DFT results

- SrCuScS3 in Cmcm: r2SCAN+rVV10 density ρ 4.09 g/cm^3, formation energy ΔEcp relative to the most competing phases -52 meV atom⁻¹, energy of cohesion 5.14 eV/atom
- HoRhGa2 in Cmcm, #63: DFT-PBE formation energy per atom -0.78 eV/atom
- Sr2NiH2O2 in Fmmm, #69: DFT-r2SCAN formation energy per atom -1.57 eV/atom
- CaMoN2 in R3m, #160: DFT-HSE06 calculated band gap Eg 0.68 eV
- Li2CuAs in P63/mmc, #194: DFT-HSE06 magnetization M 0.00 μ_B/atom
- CsLuHgTe3 in Cmcm: DFT-HSE06 calculated band gap Eg 1.67 eV
- Na3Li2Mn6P6 in Cmm2, #35: PBE with spin-orbit coupling in second variation magnetocrystalline anisotropy energy density K calculated with PBE 0.62 MJ/m³, E_MCA per magnetic atom from DFT-PBE 0.201 meV, m_orb of the most magnetic atom (PBE) 0.007 μB
- TlLuTe2 in R-3m, #166: DFT-PBE cell volume per atom 34.3 A^3/atom
- OsPdPt7Pb in I4/mmm, #139: DFT-r2SCAN formation energy per atom -0.04 eV/atom
- MnSc2CrN4 in C2, #5: HSE06+D3 calculated direct band gap 0.64 eV, density ρ 5.29 g/cm^3
- Y3V2N6 in I4/mmm, #139: DFT-r2SCAN magnetization M 0.00 μ_B/atom
- Mo4Ni5Si3 in P2/m: DFT-r2SCAN density ρ 8.73 g/cm^3, formation energy ΔEcp relative to the most competing phases 2 meV atom⁻¹, energy of cohesion 5.41 eV/atom, DOS(EF) 0.62 per eV per atom